Calculated properties

Ta2O5 [Cmmm], (110) surface, 7.4 Å film
functional: DFT (PBE)
ionisation energy: 6.68 eV